Calculated properties

Formula & Symmetry & Case & Theory & Remark & Result \\
\hline
orthorhombic strontium calcium aluminum oxide (SrCaAl$_{4}$O$_{8}$) & Imm2 & neutral Va$_{O}$ center (site 3 of 3), 42-atom supercell & hybrid DFT (HSE06) & - & mean radial displacement of the defect's first coordination shell (positive outward) -0.121 Å; greatest distance moved by any host atom 0.162 Å \\
marcasite-type RuN$_{2}$ & - & (001) facet, film thickness 4.0 Å & PBEsol+DMFT & - & max. long-lived d moment (PM state) 0.171 μB; maximum instantaneous local moment of a d shell 1.504 μB; quasiparticle mass enhancement 1.194 \\
trigonal CsGeBiBr$_{6}$ & P312 & (11$\bar{2}$0) facet, film thickness 7.3 Å & DFT (r2SCAN) & - & electron affinity (EA) 3.7 eV \\
ilmenite-type ZnGeO$_{3}$ & R$\bar{3}$ & Au$_{Ge}$ center, substituted fraction x = 1/8 & DFT (r2SCAN) & - & substitution energy 6.6 eV \\
Ga3Al3AsSb5 & Pm & neutral Sb-on-Al antisite (next to 1 As and 3 Sb), 24-atom cell & hybrid DFT (HSE06) & - & theoretical energy of the lowest unoccupied state relative to the highest occupied state 0.000 eV \\
Hf2SnSe6 & P-31m & sheet, 4 layers & TASK & - & VBM depth below vacuum 6.2 eV \\
orthorhombic La$_{2}$Zn$_{3}$Ga$_{4}$Sn intermetallic & C222 & Li$_{Ga}$ center (site 2 of 3), substituted fraction x = 1/12 & r2SCAN+SOC & - & substitution energy 0.3 eV \\
Ni8Ge & I4/mmm & neutral Ni vacancy (next to 2 Ge and 10 Ni), 27-atom cell, Ge-rich & BEEF-vdW & doubtful: it includes the strain energy of another functional's geometry & formation energy E$_{f}$ 0.8 eV \\
trigonal indium gallium aluminum arsenide (InGaAlAs$_{3}$) & P3m1 & (11$\bar{2}$0) facet, film thickness 8.2 Å & DFT (r2SCAN) & - & specific surface energy 0.6 J/m² \\
tetragonal IrAgCu$_{6}$ intermetallic & P4/mmm & neutral Va$_{Cu}$ center (next to 2 Ag, 8 Cu and 2 Ir), relative to the pure elements, supercell of 32 atoms & hybrid DFT (HSE06) & doubtful: it includes the strain energy of another functional's geometry & formation energy E$_{f}$ 1.3 eV \\
W2IrPt & P4/mmm & neutral B interstitial, 36-atom cell & DFT (PBEsol) & - & D(E) averaged from about 0.4 eV below to about 0.4 eV above E$_{F}$ 0.632 states/eV per atom \\
Cs5AuAs2 & R-3m & (11-20) surface, 6.1 Å film & HSE12 & - & electron affinity (EA) 1.0 eV \\
ScTiAl6 & P4/mmm & - & DFT (PBEsol) & - & D(E) averaged from about 0.4 eV below to about 0.4 eV above E$_{F}$ 0.423 states/eV per atom \\
Ba3Ga2Al3 & P63/mmc & - & hybrid DFT (HSE06) & - & D(E) averaged from about 0.4 eV below to about 0.4 eV above E$_{F}$ 0.345 states/eV per atom \\
orthorhombic Hf$_{2}$Ga$_{2}$Al intermetallic & Fdd2 & (100) facet, film thickness 9.3 Å & HSE03 & - & theoretical E$_{g}$ 0.0 eV \\
rhombohedral barium lanthanum yttrium telluride (Ba$_{4}$La$_{3}$YTe$_{8}$) & R$\bar{3}$m & Ca$_{Ba}$ center (site 1 of 2), substituted fraction x = 1/8 & DFT (PBEsol) & - & substitution energy 0.8 eV \\